Simulation summary

Mg on Si's site next to interstitial C in 4H-SiC [P63mc] (on the quasi-cubic site of Si, net spin 0 μB at charge +2 and 1 μB at charge +1, in a metastable form at charge +1) was studied in r2SCAN (remark: the same atoms are lower as another defect; such values missed their lab check), where its reorganization energy in charge state +2, from the optimized geometry of charge state +1 equals 0.45 eV, its Huang–Rhys factor on the q = +2 potential energy surface, starting from the q = +1 structure equals 8.3, its effective mode energy in charge state +2, one-dimensional +2/+1 configuration coordinate equals 47 meV, its reorganization energy in charge state +1, from the optimized geometry of charge state +2 equals 0.46 eV, its Huang–Rhys factor on the q = +1 potential energy surface, starting from the q = +2 structure equals 8.5 and its effective mode energy in charge state +1, one-dimensional +2/+1 configuration coordinate equals 48 meV.

Within transition-state theory with Eckart tunneling on ωB97M-V//ωB97X-D3(BJ), the gas-phase formation of Si(OCH$_3$)$_3$(SCH$_3$) and CH$_3$OH from Si(OCH$_3$)$_4$ and CH$_3$SH by protonolysis (remark: this method missed its lab check on rates) is found to have a high-pressure-limit log₁₀(reaction efficiency per collision) at 100 °C of -24.6, a high-pressure-limit log₁₀(reaction efficiency per collision) at 200 °C of -20.6, a high-pressure-limit log₁₀(reaction efficiency per collision) at 300 °C of -17.9 and a high-pressure-limit log₁₀(reaction efficiency per collision) at 400 °C of -16.1.

Within RPBE+D4, Al diffusion along the coincidence interface of Cu(111) with two sheets of graphene (matched at 12:13 surface cells, rotated by 16.1°, graphene strained by -1.5% and -1.5%) (remark: the same calculation in r2SCAN missed its lab check; an idealized interface; its electronic state is unsure; its dispersion energy is unsure) is found to have a ΔE$_{int}$ for Al (interstitial or interstitialcy, relative to the most stable Al state there) of 1.23 eV.

A substitutional Er impurity at the Sr site (Er$_\text{Sr}$) in Aurivillius-phase SrBi$_2$Ta$_2$O$_9$ [No. 36] was studied in DD-RSH-CAM, where its shortest Er–O bond length, q = +1 equals 2.36 Å and its off-center displacement of Er (charge state +1) equals 0.20 Å.

Within ωB97M-V//ωB97X-D3(BJ), the gas-phase dissociation Ge(dmae)2⁺ → Ge(dmae) + dmae⁺ (rearranged) (dmae: 2-dimethylaminoethoxo) (remark: not checked against measurements) is found to have a fragmentation energy at 0 K of 2.33 eV.

The P-S pair (P$_\text{Si}$–S$_\text{O}$) in alpha-quartz SiO$_2$ (charge 0, spin 1/2, about C1 symmetry, nucleus: O with 1 P at 1.59 Å and 1 Si at 1.64 Å, 1.59 Å from the atom with the most spin) was studied in r²SCAN on HSE06 geometries (remark: this charge is never the stable one), where its C$_Q$(¹⁷O) equals -7.21 MHz and its atomic spin population (Voronoi partitioning) equals 0.014 electrons.

The etch step (*Ge)2GeBr2 + H2O(g) → (*Ge)GeBr2(OH) + *GeH (H2O breaking the Ge-Ge back bond; once the site has reacted with 1 Br2) on (111) surface of germanium with one Br atop every top-layer Ge atom (lateral cell area of 1.25 nm²) was studied in r²SCAN+rVV10 (remark: this method missed its lab check on barriers; a barrierless path may exist; a higher saddle may lie on the way; an adsorbed atom starts beneath the surface; includes the strain of a crowded layer; other bonds change too; the saddle covers only a later part of the step; the saddle covers only part of the step), where its energy barrier for the back reaction equals 1.03 eV.

Within HSE06, a substitutional Zn impurity at the Ge site (Zn$_\text{Ge}$) in rutile GeO$_2$ (charge 0, spin 1, about Cs symmetry, nucleus: O with 2 Ge at 1.87 to 1.91 Å and 1 Zn at 1.97 Å, 3.07 Å from the atom with the most spin) is found to have an isotropic ¹⁷O hyperfine constant A$_{iso}$ of -22.5 MHz, a ¹⁷O anisotropic HFCC A$_{aniso}$ (A∥ = A$_{iso}$ + 2A_aniso) of -28.3 MHz, a C$_Q$(¹⁷O) of 10.5 MHz, an asymmetry of the EFG tensor of 0.49, an atomic spin population (Voronoi partitioning) of 0.344 electrons and a s-projected spin magnetization within the atom's PAW sphere of 0.008 electrons.

An O vacancy (charge +2; 1.3 Å into the amorphous In2O3 from the interface; nearest its centre are In at 2.1 Å, O at 2.1 Å and O at 2.3 Å) in a stack of amorphous HfO$_2$ film on amorphous In$_2$O$_3$ was studied in PBEsol on HSE06 geometries (remark: atoms' shifts narrowly missed their lab check; one small model of the interface; includes a wider rearrangement of the stack), where its defect-induced initial-state ΔE$_B$(In 3d) for one atom at a distance of 2.1 Å from the defect center equals 0.51 eV, its defect-induced initial-state ΔE$_B$(O 1s) for one atom at a distance of 2.1 Å from the defect center equals 1.13 eV, its defect-induced initial-state ΔE$_B$(O 1s) for one atom at a distance of 2.3 Å from the defect center equals 0.53 eV, its defect-induced initial-state ΔE$_B$(Hf 4f) for one atom at a distance of 2.4 Å from the defect center equals 0.03 eV, its defect-induced initial-state ΔE$_B$(In 3d) for one atom at a distance of 2.5 Å from the defect center equals 0.65 eV and its defect-induced initial-state ΔE$_B$(O 1s) for one atom at a distance of 2.5 Å from the defect center equals 0.36 eV.

tetragonal (P42/nmc) ZrO2 with Ga on 6.25% of the cation sites and compensating vacancies on 1.56% of the O sites (clamped to the polar phase's (001) plane at -3% biaxial strain, in its own lowest orientation, one quasi-random Zr30Ga2O63 cell) was studied in r²SCAN+rVV10, where its effective number of nearest neighbors of O equals 3.1.

Within r²SCAN on HSE06 geometries, the Si-vacancy pair (Si$_\text{Hf}$–Vac$_\text{O}$) in zircon-type HfSiO$_4$ (charge -1, spin 1/2, about C1 symmetry, nucleus: O with 1 Si at 1.61 Å and 1 Hf at 2.02 Å, 2.54 Å from the atom with the most spin) is found to have a C$_Q$(¹⁷O) of -3.13 MHz and an atomic spin population (Voronoi partitioning) of 0.039 electrons.

A surface Mo atom (bonded to 10 Mo, and to N of the adsorbate; 0.2 Å above the adsorbate-free surface's top heavy atom; one of 3 alike) beside intact adsorbed Hf(NEt2)4 on pristine molybdenum (110) substrate (surface concentration Γ = 0.65 nm⁻²) was studied in RPBE ΔSCF on r²SCAN+rVV10 geometries (remark: its lab check passed, but had no case like this), where its Mo 3d5/2 binding energy (referenced to the Fermi level, calibrated to one measured line) equals 227.77 eV and its Mo 3d5/2 core-level shift with respect to the substrate line equals -0.13 eV.